Simulation summary

Formula; Space group; System; Method; Remark; Substitution energy E_sub [eV]
As2S3; C2/m; C_As (6-fold site), 1 out of 12; DFT (LDA); doubtful: it includes the strain energy of another functional's geometry; 2.82
YSc3InN5; R3m; S_N (site 5 of 5), 1 out of 20; DFT-r2SCAN; doubtful; 0.74
GaAl5Sb6; Pm; Mg substituting for Al (site 2 of 5), 1 in 10; WC; doubtful: it includes the strain energy of another functional's geometry; 0.47
beta-HgS; F-43m; Li substituting for Hg, 1 in 16; PET-OMAD-S (machine-learned potential); -; -1.26
B2 RuAl; -; In_Al, 1 out of 16; SevenNet-l3i5 (machine-learned potential); -; 2.15
NaBiSn2O6; R3; Sb_Sn (site 2 of 2), 1 out of 6; DFT-PBE; doubtful: it includes the strain energy of another functional's geometry; 1.38
HfSiC2; R3m; As_C (next to 1 Hf and 3 Si), 1 out of 14; DFT-PBE; doubtful: it includes the strain energy of another functional's geometry; -0.44
WMoS2Se2; P3m1; As substituting for S (next to 3 W), 1 in 8; PET-MAD-S 1.6+D3(BJ) (machine-learned potential); -; 1.68
WB4; Immm; Ta_W, +1.5% biaxial strain in the (001) plane, 1/6 doping; DFT-PBE; doubtful: it includes the strain energy of another functional's geometry; -0.02
defect chalcopyrite ZnGa2Te4; -; Pb_Ga (site 1 of 2), 1 out of 10; DFT-PBE; doubtful; 1.01
InAlNSb; R3m; S_Sb, 1 out of 7; PET-MAD-S 1.6 (machine-learned potential); -; -2.19
InGaSe2; P-3m1; Cd_Ga, -1.2% biaxial strain in the (0001) plane, 1/8 doping; DFT (LDA); doubtful: it includes the strain energy of another functional's geometry; 0.75
Ba2ZrPbO6; Fm-3m; Sr_Ba, 1 out of 8; vdW-DF-C09; doubtful: it includes the strain energy of another functional's geometry; 0.48
calcite-type GaBO3; -; Si_B, 1 out of 8; DFT-PBEsol; -; 2.59
Ta5NbN6; Pmm2; C_N (site 3 of 4), 1 out of 12; MACE-MPA-0 (machine-learned potential); -; 1.95
InS; -; Te_S in a sheet, 1 out of 18; PET-OMat-S (machine-learned potential); -; 0.47